Crystal; Case; Functional; Remark; E(+2/+1) − EV, with EV of amorphous Si3N4 [eV]; E(+1/0) − EV, with EV of amorphous Si3N4 [eV]
interstitial Si near the interface of SiO2 on Si3N4; 6.6 Å into the amorphous Si3N4 from interface 2, bonded to 4 N at charge +4, bonded to 1 H + 2 N + 1 Si at charge -2; TASK; "one site in one model; a metastable level in HSE06; its rebonding leaves an atom further out short of a bond; the defect moves or rebonds away from this site; not converged with the cell's size; the same calculation in HSE06 missed its lab check"; 1.64; 1.46